Calculated properties

optB88-vdW gives Ni4HfZrSi4 (space group No. 65) a DOS within ~0.2 eV of EF of 0.539 states/eV per atom. r2SCAN+rVV10 predicts that Fe4N (space group Pm-3m) has a DOS within ~0.2 eV of EF of 0.581 states/eV per atom, a DOS spin polarization near EF of -64.49 % and a highest spin magnetic moment among all atomic sites of 3.021 μ_B. Experiment gives it an ordered moment of 2.98 μB (fcc, for Fe, 300 K, one of two Fe sublattices).